Simulation summary

According to PBEsol on HSE06 geometries, aluminum at a substitutional site (Al_C) in cubic diamond (C) (charge +1, spin 1, about C3v symmetry, nucleus: C with 4 C at 1.53 to 1.55 Å, 2.35 Å from the atom with the most spin, mean of 9 alike) (remark: probably depends on the cell's size) has a carbon-13 contact hyperfine coupling of 4.04 MHz, an axial component b of the carbon-13 hyperfine tensor (A∥ = a + 2b) of 1.95 MHz and a spin density integrated over the atom's Voronoi cell of 0.029 electrons.
At the DD-PBE0 on HSE06 geometries level, interstitial F next to interstitial O in 4H-SiC (P63mc) (4H polytype, charge 0, spin 1/2, about Cs symmetry, nucleus: C with 4 Si at 1.89 to 1.91 Å, 2.79 Å from the atom with the most spin) (remark: this charge is never the stable one) shows a carbon-13 contact hyperfine coupling of 61.5 MHz, an axial component b of the carbon-13 hyperfine tensor (A∥ = a + 2b) of 8.62 MHz and a spin density integrated over the atom's Voronoi cell of 0.089 electrons.
According to r2SCAN on HSE06 geometries, carbon on the oxygen site (C_O) in α-quartz SiO2 (charge -1, spin 1/2, about C1 symmetry, nucleus: C with 2 Si at 1.74 Å, part of the defect and with the most spin) (remark: in a test radical the isotropic part was over 25% off the all-electron value) has a carbon-13 contact hyperfine coupling of 105 MHz and an axial component b of the carbon-13 hyperfine tensor (A∥ = a + 2b) of 65.0 MHz.
At the hybrid DFT (HSE06) level, gold at a substitutional site complexed with a carbon interstitial (Au_Si–C_i) in Si-I (charge 0, spin 3/2, about Cs symmetry, nucleus: C with 3 Si at 1.81 to 1.83 Å, part of the defect and with the most spin) (remark: a state with opposed spins is lower; the ground state is unsure) shows a carbon-13 contact hyperfine coupling of 19.1 MHz, an axial component b of the carbon-13 hyperfine tensor (A∥ = a + 2b) of 16.3 MHz, a spin density integrated over the atom's Voronoi cell of 0.593 electrons, a l = 0 projected spin population in the atom's PAW sphere of 0.018 electrons and a p-orbital spin population in the atom's PAW sphere of 0.298 electrons.
At the PBEsol on HSE06 geometries level, carbon on the oxygen site complexed with a vacant oxygen site (C_O–Va_O) in alpha-Al2O3 (charge -1, spin 1/2, about C1 symmetry, nucleus: C with 4 Al at 1.85 to 1.91 Å, part of the defect, 4.03 Å from the atom with the most spin) shows a carbon-13 contact hyperfine coupling of 41.9 MHz, an axial component b of the carbon-13 hyperfine tensor (A∥ = a + 2b) of 18.4 MHz and a spin density integrated over the atom's Voronoi cell of 0.194 electrons.
According to hybrid DFT (HSE06), carbon on the oxygen site (C_O) in monoclinic HfO2 (charge +3, spin 1/2, on the O site with 3 Hf at a mean 2.08 Å, about C1 symmetry, nucleus: C with 2 O at 1.38 to 1.40 Å and 3 Hf at 2.31 to 2.63 Å, part of the defect and with the most spin) has a carbon-13 contact hyperfine coupling of 93.6 MHz, an axial component b of the carbon-13 hyperfine tensor (A∥ = a + 2b) of 59.9 MHz, a spin density integrated over the atom's Voronoi cell of 0.546 electrons, a l = 0 projected spin population in the atom's PAW sphere of 0.023 electrons and a p-orbital spin population in the atom's PAW sphere of 0.298 electrons.